First-principles data

At the DFT-HSE06 level, a Cr_Pt center (next to 6 Se) in Pt4S4Se3Te in #156 (1 of 12 replaced) shows a total spin moment ms of the cell of 2.634 Bohr magnetons and a largest atomic spin magnetic moment of 3.106 Bohr magnetons.